First-principles data

C22H16N2O14 (P-1) | r2SCAN+rVV10 | mean Bader charge (C): 0.54 e | mean Bader charge (H): 0.34 e | mean Bader charge (O): -1.15 e | mean Bader charge (N): -0.69 e
RbKOsCl₆ (#149) | r2SCAN+rVV10 | mean Bader charge (Rb): 0.89 e | mean Bader charge (K): 0.86 e | mean Bader charge (Os): 1.56 e | mean Bader charge (Cl): -0.55 e
BiICl₂ (#12) | r2SCAN+rVV10 | mean Bader charge (Bi): 1.56 e | mean Bader charge (I): -0.36 e | mean Bader charge (Cl): -0.60 e
La₂RuIr₃P₄ (#115) | r2SCAN | mean Bader charge (La): 1.59 e | mean Bader charge (Ru): -0.11 e | mean Bader charge (Ir): -0.65 e | mean Bader charge (P): -0.28 e